{"formula": "Cu2CoScO5 (copper cobalt scandium oxide)", "sg": "Cmce", "xc": "r2SCAN+U", "formation energy [eV per atom]": -1.8}
{"formula": "MnInMoO4 (manganese indium molybdenum oxide)", "sg": "Imma", "xc": "r2SCAN+U", "bulk modulus [GPa]": 162}
{"formula": "ZrO(NO3)2", "sg": "R-3", "xc": "r2SCAN+rVV10", "density [g/cm³]": 2.77, "energy above competing phases [meV/atom]": 42, "cohesive energy [eV/atom]": 4.83}
{"formula": "TlPbOF", "sg": "Pbcm", "xc": "r2SCAN+rVV10", "calculated band gap [eV]": 2.5}
{"formula": "TiFeAs2", "sg": "P-3m1", "xc": "r²SCAN", "shear modulus [GPa]": 65, "Young's modulus [GPa]": 160}
{"formula": "AgGaS2 (silver gallium sulfide)", "sg": "P21/c", "case": "(100) slab", "xc": "r²SCAN", "ionization potential [eV]": 5.2}
{"formula": "Y2SnSe4 (yttrium tin selenide)", "sg": "C2/m", "xc": "HSE06", "calculated band gap [eV]": 1.9}
{"formula": "Cs4WS5", "sg": "P21/m", "xc": "derived from G0W0 from HSE06", "widening of HSE06's gap by G0W0 [eV]": 1.05}
{"formula": "CsAgMoS4 (cesium silver molybdenum sulfide)", "sg": "P4/n", "case": "(210) slab", "xc": "r2SCAN+rVV10", "surface energy [J/m²]": 0.3}
{"formula": "BaZn4O5 (barium zinc oxide)", "sg": "P21", "xc": "r²SCAN", "formation energy [eV per atom]": -1.9}
{"formula": "Al(N3)3", "sg": "R-3", "xc": "r²SCAN", "volume [Å³ per atom]": 20}
{"formula": "Ga7Ge2 (gallium germanide)", "sg": "P-1", "xc": "r²SCAN", "volume [Å³ per atom]": 20}
{"formula": "Fe4PS3", "sg": "P4mm", "xc": "r²SCAN", "density [g/cm³]": 3.77, "cohesive energy [eV/atom]": 4.25, "states at Fermi level [per eV per atom]": 0.459}
{"formula": "Sr3LaSc3O9 (strontium lanthanum scandium oxide)", "sg": "P321", "xc": "a learned potential, on a structure that the potential relaxed and DFT didn't", "volume by a learned potential, on a structure that it relaxed and DFT didn't [Å³ per atom]": 14.28, "formation energy by a learned potential, on a structure that it relaxed and DFT didn't [eV per atom]": -3.550, "energy above rivals by a learned potential, on a structure that it relaxed and DFT didn't [meV per atom]": 95}
{"formula": "WMoCr2C4 (tungsten molybdenum chromium carbide)", "sg": "R-3m", "xc": "r²SCAN", "formation energy [eV per atom]": 0.2}
{"formula": "V-In-Sn compound V9InSn2", "sg": "P-3c1", "case": "(10-14) slab", "xc": "PBEsol", "surface energy [J/m²]": 2.1}
{"formula": "Sm2CrN3 (samarium chromium nitride)", "sg": "Immm", "xc": "r²SCAN", "remark": "4f moments left out", "largest atomic moment [μB]": 2.00, "magnetisation [T]": 0.00, "size of the spin polarisation at Fermi level [%]": 0.00, "lead of parallel spins over the best other order [meV per magnetic atom]": -197}
{"formula": "Dy2MgS4 (dysprosium magnesium sulfide)", "sg": "Cmc21", "xc": "r²SCAN", "shear modulus [GPa]": 38, "Young's modulus [GPa]": 99}
{"formula": "InGaV2O6 (indium gallium vanadium oxide)", "sg": "C2/m", "xc": "r2SCAN+U", "remark": "the magnetic order is undecided", "largest atomic moment [μB]": 1.50, "magnetisation [T]": 0.10, "lead of parallel spins over the best other order [meV per magnetic atom]": -36}
{"formula": "Zn2OTe", "sg": "P21", "xc": "r2SCAN+rVV10", "calculated least direct gap [eV]": 1.04}
{"formula": "GaGeAs2", "sg": "Cm", "xc": "r²SCAN", "formation energy [eV per atom]": -0.1}
{"formula": "Cd2O(OH)F", "sg": "C2/m", "xc": "HSE06", "calculated least direct gap [eV]": 1.52, "calculated band gap with spin-orbit coupling [eV]": 1.51}
{"formula": "Cu2Zn3O4 (copper zinc oxide)", "sg": "P1", "xc": "r²SCAN", "calculated band gap [eV]": 0.7}
{"formula": "Hf-Mn-In compound Hf2MnIn", "sg": "P4/mmm", "xc": "r²SCAN", "net magnetic moment [μB per atom]": 0.0}
{"formula": "KFeB3As", "sg": "I4/mmm", "xc": "r²SCAN", "net magnetic moment [μB per atom]": 0.0}
{"formula": "Mo3N4", "sg": "P21/c", "xc": "r²SCAN", "formation energy [eV per atom]": -0.5}
{"formula": "Sb2As2Se3", "sg": "R-3m", "xc": "r2SCAN+D4", "density [g/cm³]": 5.84, "energy above competing phases [meV/atom]": 59, "states at Fermi level [per eV per atom]": 0.05}
{"formula": "Co-Ag-Sn compound CoAg6Sn", "sg": "P3", "xc": "r²SCAN", "largest atomic moment [μB]": 2.03, "size of the spin polarisation at Fermi level [%]": 19}
{"formula": "Ti2GaN (titanium gallium nitride)", "sg": "P63/mmc", "xc": "r²SCAN", "net magnetic moment [μB per atom]": 0.0}
{"formula": "NaSr5Ti4V2N12", "sg": "P4mm", "case": "double counting: following, bands: r2scan, kelvin: 600", "xc": "r2SCAN+DMFT at 600 K", "magnetic ions' share of the states at the poorer edge of the gap by DMFT, taken as 0 if there is no gap or a wide band sets it [%]": 0.00}
{"formula": "Pt2IrO6 (platinum iridium oxide)", "sg": "Pmn21", "xc": "r²SCAN", "largest atomic moment [μB]": 0.23, "magnetisation [T]": 0.00, "size of the spin polarisation at Fermi level [%]": 0.00, "lead of parallel spins over the best other order [meV per magnetic atom]": -4}
{"formula": "Cs7(CN)I6", "sg": "R3", "xc": "r²SCAN", "net magnetic moment [μB per atom]": 0.0}